zinc-blende GaSb, +2.4% [001]/[110] shear strain by PET-MAD-S 1.6 (machine-learned potential) → minimum optical phonon frequency ω_min at the Γ point (imaginary modes negative) 219.5 1/cm
TiNbMoIr (space group F-43m) by SCAN → cell volume per atom 16 Å³ per atom
Y6P3TeSe2 (space group C2/m), on the lattice of Sc6P3TeSe2 by HSE06 hybrid DFT → calculated bandgap energy 0.0 eV
V3Cr (space group P4/mmm), in the Ta3Cr lattice by WC (remark: doubtful) → net spin moment 0.0 μB/atom
InAl3P3Sb (space group Pmm2) by DFT (PBEsol) → cell volume per atom 24 Å³ per atom
tetragonal PbTiO3 (space group P4mm) by HSE06 hybrid DFT → calculated minimum direct band gap 4.008 eV
InGa3AlSb5 (space group R3m) by r²SCAN+SOC → ΔHf -0.2 eV atom⁻¹
InAl3P2SbAs (space group Cm) by AM05 → effective mass of electrons 0.23 m_0